{"compound": "BiZr2O2", "space_group": "I4/mmm", "system": "(103) surface", "method": "r2SCAN+rVV10", "vacuum work function [eV]": 3.58}
{"compound": "MnTi2S6", "space_group": "P-3m1", "method": "r²SCAN", "remark": "the magnetic order is undecided", "maximum local moment m_max [μB]": 3.07, "saturation magnetic polarisation J_s [T]": 0.20, "energy by which FM order is favored over the best competing order [meV per magnetic atom]": 0.0}
{"compound": "CsSb₂S₄", "space_group": "No. 2", "method": "r2SCAN+rVV10 with independent particles and HSE06's gap, where absorption reaches 1 per μm", "remark": "by direct transitions alone, 0.51 eV above the indirect gap", "photon energy at which the absorption coefficient reaches 1 μm⁻¹ [eV]": 2.43}
{"compound": "ScZrAs₂", "space_group": "No. 141", "method": "r²SCAN", "lowest principal value of ρ_e-ph at 300 K from r2SCAN with any correction for spin-orbit interaction [μΩ·cm]": 23.41}
{"compound": "terbium monobromide (TbBr)", "space_group": "No. 166", "method": "optB86b-vdW", "remark": "4f moments left out", "magnetization M [μ_B/atom]": 0.00}
{"compound": "RuCu₂Zn₅", "space_group": "No. 139", "method": "r²SCAN", "bulk modulus K [GPa]": 146}
{"compound": "SrInBi", "space_group": "Pnma", "method": "r²SCAN", "magnetization M [μ_B/atom]": 0.00}
{"compound": "Mg₂MnF₆", "space_group": "No. 162", "method": "Boltzmann equation in r2SCAN+U", "remark": "without scattering by spins", "lattice thermal conductivity anisotropy κ_max/κ_min at 300 K (r2SCAN+U)": 1.28, "smallest eigenvalue of the κ_lat tensor (r2SCAN+U, T = 300 K) [W/mK]": 6.84, "average lattice thermal conductivity at 300 K from the Boltzmann transport equation with r2SCAN+U [W/mK]": 8.13}
{"compound": "Pt₅B₂ (111̄) surface", "space_group": "No. 15", "method": "r²SCAN", "remark": "perhaps lowered by a distortion", "specific surface energy [J/m²]": 1.54}
{"compound": "Tb₂Mg₃Ni₂", "space_group": "No. 65", "method": "r²SCAN", "bulk modulus K [GPa]": 55}
{"compound": "TaGe", "space_group": "No. 198", "method": "r²SCAN", "rigidity modulus [GPa]": 99, "Young's modulus (Y) [GPa]": 253}
{"compound": "Mg2ZnO3", "space_group": "P-3m1", "method": "PBEsol, with the gap widened to HSE06's", "optical dielectric constant ε_∞ with the gap opened to match HSE06": 3.4, "static dielectric constant with the band gap corrected to the HSE06 value": 14.2}
{"compound": "CaCd2ZnSe4", "space_group": "I-4", "system": "(103) surface", "method": "r2SCAN+rVV10", "specific surface energy [J/m²]": 0.56}
{"compound": "Ta₅V", "space_group": "No. 65", "system": "wavelength: 555, thickness: 200", "method": "GGA-PBEsol", "color coordinate b*": -4, "CIELAB chroma C*_ab": 4, "solar absorptance α_s (flat surface) [%]": 33, "visible light transmittance of a film 200 nm thick [%]": 0.00, "photon-energy span of the hyperbolic band [eV]": 0.00, "absolute reflectance anisotropy between polarizations at 555 nm [points]": 1}
{"compound": "Cu₂ZnGeTe₂S₂", "space_group": "No. 5", "method": "HSE", "calculated E_g [eV]": 1.07}
{"compound": "Pt₂In₃", "space_group": "No. 164", "method": "r²SCAN", "current spin polarization (I_maj − I_min)/(I_maj + I_min) [%]": 0.00, "smallest principal value of the plasma frequency tensor [eV]": 4.17, "maximum directional plasma frequency ω_p,max [eV]": 5.89, "product of bulk resistivity and electron mean free path [10⁻¹⁶ Ω m²]": 18.6, "resistivity times electron mean free path along the axis where the product is smallest [10⁻¹⁶ Ω m²]": 15.8, "ρλ along the worst axis [10⁻¹⁶ Ω m²]": 29.1}
{"compound": "CsTbTe4", "space_group": "P4/nbm", "method": "r²SCAN", "density ρ [g/cm3]": 5.87, "energy above the lowest-energy combination of other phases [meV atom⁻¹]": -13}
{"compound": "AgZn₂BO₄", "space_group": "No. 121", "method": "r²SCAN", "κ_L along the highest-κ direction at 300 K (r2SCAN, BTE) [W/mK]": 7.15, "fraction of bulk lattice thermal conductivity retained at a grain size of 50 nm at 300 K (r2SCAN) [%]": 56.7}
{"compound": "In₂HfO₅", "space_group": "No. 62", "system": "temperature: 300", "method": "HSE", "lattice contribution to the thermal conductivity at 300 K, maximum over all directions (Boltzmann transport, HSE06) [W/mK]": 2.90, "average lattice thermal conductivity without isotope scattering at 300 K from the Boltzmann transport equation using HSE06 [W/mK]": 2.55, "proportion of heat-carrying phonon scattering due to 4-phonon interactions at 300 K (Peierls-Boltzmann equation, HSE06 hybrid functional) [%]": 8.4, "κ-weighted median phonon MFP (HSE06, BTE, 300 K) [nm]": 15.4, "lattice thermal conductivity κ_a at 300 K (Boltzmann transport, HSE06 hybrid functional) [W/mK]": 2.90, "lattice thermal conductivity κ_b at 300 K from HSE06 BTE calculations [W/mK]": 2.70}
{"compound": "TiVO3", "space_group": "R-3", "method": "harmonic phonons (r2SCAN+U, with PBEsol+U's Born charges)", "lowest ω_opt(Γ) (r2SCAN+U, < 0 if imaginary) [cm-1]": 210, "highest zone-centre mode frequency from r²SCAN+U, neglecting LO–TO splitting [cm-1]": 634, "min ω_ph(q) over cell-doubling q (r2SCAN+U, < 0 if imaginary) [cm-1]": 125, "wavenumber of the largest imaginary mode at the r²SCAN+U level (written as negative, 0 if absent) [cm-1]": 0, "highest phonon frequency ω_max calculated with r²SCAN+U [cm-1]": 692, "average phonon frequency (r2SCAN+U) [cm-1]": 377.7}
{"compound": "Ca5Ir6O18", "space_group": "Im-3", "method": "r²SCAN", "−ε′/ε″ (633 nm)": 0.00, "reflectance at 633 nm [%]": 20, "avg. imaginary dielectric constant from band-to-band transitions (800–2500 nm)": 8.3, "volume-normalized absorption cross-section of a small spherical particle in water, averaged over λ = 700–1350 nm [μm² per μm³]": 8.1, "volume-normalized absorption cross-section of a small spherical particle in water, averaged over λ = 400–700 nm [μm² per μm³]": 9.5}
{"compound": "ScTa4C4", "space_group": "I4/m", "method": "r²SCAN", "rigidity modulus [GPa]": 171, "Young's modulus (Y) [GPa]": 416}
{"compound": "AgZnGaSe₃", "space_group": "No. 8", "method": "r2SCAN+rVV10", "density ρ [g/cm3]": 5.58, "energy above the lowest-energy combination of other phases [meV atom⁻¹]": 21, "cohesion energy [eV per atom]": 3.26}
{"compound": "Hg₄Se₃S", "space_group": "No. 154", "method": "HSE", "calculated minimum direct band gap [eV]": 1.65}